{"compound": "a-SiO2 with 4.1 surface OH sites per nm²", "system": "loss peak (mostly the O-H stretch of hydrogen-bonded OH bonded to Si; the lower in wavenumber of 2 such) in the infrared difference spectrum (after less before, reacting groups only, field normal to the surface, 20 cm-1 line width) of the step O-H* + O-Hf(C5H5)(NMe2)2* → (O)2Hf(C5H5)(NMe2)* + HNMe2 (earlier: HfCp(NMe2)3 binds at O-H and loses NMe2 as HNMe2), 1.5 nm² cell", "method": "r2SCAN+rVV10", "remark": "such values missed their lab check in r2SCAN+rVV10; one small patch, and a learned potential made the glass; the product may have lower forms", "harmonic wavenumber [cm-1]": 3025}
{"compound": "gaseous CrO2Me2", "system": "name: dimethyldioxochromium", "method": "ωB97M-V without VV10//ωB97X-D3(BJ)", "remark": "not checked against measurements", "mean static electronic polarizability [Å³]": 10.2}
{"compound": "beta-Si3N4", "space_group": "P63/m", "system": "Ge on N's site, charge +2, spin 1/2, on the N site with 3 Si at a mean 1.73 Å, about C1 symmetry, nucleus: N with 3 Si at 1.71 to 1.74 Å, 2.95 Å from the atom with the most spin", "method": "PBEsol on HSE06 geometries", "remark": "this charge is never the stable one", "isotropic ¹⁴N hyperfine coupling a [MHz]": 10.8, "axial ¹⁴N hyperfine coupling b (A∥ = a + 2b) [MHz]": 4.06, "quadrupole coupling eQVzz/h of ¹⁴N [MHz]": -1.58, "net spin on the atom (in its Voronoi cell) [electrons]": 0.080}
{"compound": "amorphous InGaZnO4 with a low mass density of 5.53 g cm⁻³", "system": "Ga atom (bonded to 4 O; 3.94 Å from the defect) at interstitial H (charge -1; as H on metal; nearest metals In at 1.7 Å, Zn at 2.7 Å, In at 2.7 Å, Zn at 3.9 Å and Ga at 3.9 Å)", "method": "HSE06 on r2SCAN geometries", "remark": "such values missed their lab check; a learned potential made the glass; usually not the lowest form at this charge; includes a lasting rearrangement of the glass", "quadrupole coupling C_Q of ⁷¹Ga [MHz]": 11.4}